Simulation summary

scission of a ring bond in cyclo[C(O)CCHCHCH]*, yielding CHCHCHCCO*, on Cu(111) / r²SCAN+rVV10//rev-vdW-DF2 (remark: not checked against measurements) / reaction energy at infinite separation of the adsorbed species 0.66 eV
AlCpCl2 adsorbed on Al-terminated Al3Ta(110) / detailed balance with unit sticking on optB88-vdW//rev-vdW-DF2 (remark: the same calculation in rev-vdW-DF2 missed its lab check on binding energies) / log10 of the rate constant for desorption in s⁻¹ at 200 °C -7.6 / log10 of the rate constant for desorption in s⁻¹ at 300 °C -3.2 / log10 of the rate constant for desorption in s⁻¹ at 400 °C -0.2
the reactant complex of the gas-phase ligand exchange Al(CH3)2Cl + AlH3 → AlH(CH3)Cl + AlH2(CH3), singlet / ωB97M-V//ωB97X-D3(BJ) (remark: not checked against measurements) / relative enthalpy ΔH at 298 K (isolated reactants taken as zero) -128.9 kJ/mol
bare NiSi(010), in the setting Pnma, whose b is the shortest axis, O atom (bonded to 2 Si of the surface; one of 2 alike) of reacted O2 (split into 2 × O (on Si)), coverage 0.89 per nm² / r²SCAN ΔSCF on r²SCAN+rVV10 geometries (remark: its lab check passed, but had no case like this; the thin slab distorts; the surface is metastable, as it has a lower form; other products may be lower) / O 1s XPS peak position on a Fermi-referenced binding-energy scale calibrated with one measured line 530.40 eV
dissociation of adsorbed cyclo[CH2CH2CH2CH2CH2] into cyclo[CH2CH2CH2CH2CH]* and H* on Mo(111) / rev-vdW-DF2 (remark: not checked against measurements) / reaction energy at infinite separation of the adsorbed species -0.37 eV
low quartz (silicon dioxide), Sn-H pair (Sn_{Si}–H_{i}), charge 0, spin 1/2, about C1 symmetry, nucleus: O with 1 Si at 1.60 Å and 1 Sn at 2.01 Å, 2.01 Å from the atom with the most spin / r²SCAN on HSE06 geometries (remark: in a test radical the isotropic part was over 25% off the all-electron value) / ¹⁷O hyperfine coupling (A_xx + A_yy + A_zz)/3 -77.2 MHz / axial component of the ¹⁷O hyperfine tensor, (A∥ − A_iso)/2 -22.6 MHz
diamond cubic Si (space group Fd-3m), interstitial C next to interstitial N, charge 0, spin 1/2, about Cs symmetry, nucleus: C with 3 Si at 1.79 to 1.84 Å, part of the defect and with the most spin / DD-PBE0 on HSE06 geometries / isotropic ¹³C hyperfine coupling constant 37.9 MHz / anisotropic ¹³C HFC A_aniso (A∥ = A_iso + 2A_aniso) 43.2 MHz / net spin within the atom's Voronoi cell 0.490 electrons
unsupported 8-cation-layer Hf0.5Zr0.5O2 (-101) slab cleaved from the monoclinic P21/c phase, alternating Hf/Zr planes, under +3% in-plane biaxial strain, no adsorbates / r²SCAN+rVV10 (remark: the same calculation in HSE06 missed its lab check; the k-mesh can miss a band edge) / E_vac − E_VBM(bulk) averaged over both surfaces 6.54 eV
non-resonant production of the fragment ion pair Bi⁺ + SiH3⁻ by electron impact on gaseous Bi(SiH3) / B2GP-PLYP-D3(BJ)//ωB97X-D3(BJ) (remark: not checked against measurements; an atom's spin-orbit lowering may be too small) / 0 K thermochemical limit for the reaction 8.00 eV
amorphous In-Zn-O with In:Zn = 1:3, In atom (neighbours O at 2.13, 2.16, 2.22, 2.24, 2.29 and 2.32 Å; nearest metal Zn at 3.01 Å), undefected host, quenched structure no. 3 / r²SCAN ΔSCF (remark: not checked against measurements; a learned potential made the glass) / E_B(In 3d) − ⟨E_B(In 3d, defect-free film)⟩ 0.06 eV
TiSi2 (space group Fddd), free-standing 0.21 nm thick (001) film, with a the shortest axis and c the longest, 1 atomic layer, 300 K, current along [100] / r2SCAN meta-GGA (remark: not checked against measurements; magnetic here, unlike the bulk, perhaps spuriously) / ballistic conductance normalised to width 2.90 G₀/nm / area-specific ballistic conductance G_bal/A 1.06 ×10¹⁵ S/m² / ballistic conductance per area normalized to the bulk value 1.58 / σ/σ_bulk (same constant τ) 1.94 / majority-spin fraction of the ballistic conductance 31 %
amorphous Ga-Zn-O with Ga:Zn = 5:1, O atom (bonded to 2 Ga and 1 Zn at 1.85 to 2.08 Å), undefected host, quenched structure no. 2 / HSE06 on r²SCAN geometries (remark: such values missed their lab check; a learned potential made the glass) / oxygen-17 quadrupolar coupling C_Q 5.72 MHz